With PBEsol, we obtain for Y2AlInO6 (Cm) (-3% biaxial strain in the (100) plane, other dimensions held) a lowest zone-center optical phonon frequency (negative if imaginary) of 86.74 cm⁻¹.
Calculations on orthorhombic SrHfO3 (strontium hafnate) (Cmcm) (+3% biaxial strain in (010), no Poisson relaxation) with HSE06 yield a calculated bandgap energy of 5.37 eV. In the lab, unstrained SrHfO3 (cubic perovskite, Pm-3m) shows a band gap of 6.1 eV.
With vdW-DF, we obtain for tetragonal ordered CsAgSe0.5Te0.5 (P4mm) a volume per atom of 35.2 A^3/atom.
With r²SCAN, we obtain for LiScAuAl (F-43m) an E_form of -0.72 eV per atom.
Calculations on ZrAgCu (I4mm) with r²SCAN yield a density of states N(E) averaged over approximately E_F ± 0.2 eV of 0.509 states/eV per atom, a Fermi-surface average of v_F of 2.761 10⁵ m/s, a direction-averaged ω_p of 2.624 eV, an in-plane Drude plasma frequency of 2.962 eV, an intraband plasma energy for polarisation parallel to the c axis of 1.767 eV and a directionally averaged resistivity–mean free path product of 23.90 10⁻¹⁶ Ω m².
With HSE06, we obtain for cubic Al8Rh3Ni (Pm-3m) a density of states N(E) averaged over approximately E_F ± 0.4 eV of 0.378 states/eV per atom.
With r²SCAN, we obtain for tetragonal PdTiZr (P4/mmm) a volume per atom of 18.0 A^3/atom.
Calculations on tetragonal YNbO4 (I41/a) (-1.5% uniaxial strain along [001]) with r2SCAN+D3(BJ) (remark: without LO-TO splitting) yield an ω_max(Γ) of 802 cm⁻¹. Experiment gives unstrained YNbO4 (M fergusonite (monoclinic), C2/c) a highest zone-centre phonon of 832 cm⁻¹ (Raman-active modes only, Raman spectroscopy).
Calculations on rutile niobium dioxide (P42/mnm) with LDA+U yield a density of states N(E) averaged over approximately E_F ± 0.2 eV of 0.506 states/eV per atom.
Calculations on rhombohedral BTO (+3% biaxial strain in (10-10), no Poisson relaxation) with HSE06 yield a calculated bandgap energy of 4.14 eV. In the lab, BaTiO3 (P4mm) shows a band gap of 3.3 eV (n-type).
With SevenNet-l3i5 (machine-learned potential), we obtain for orthorhombic AlGa2PdPt2Ti3 (Amm2) a lowest zone-center optical phonon frequency (negative if imaginary) of 63.96 cm⁻¹.
Calculations on hexagonal InGd2 (P63/mmc) with PBEsol yield an E_form of -0.43 eV per atom.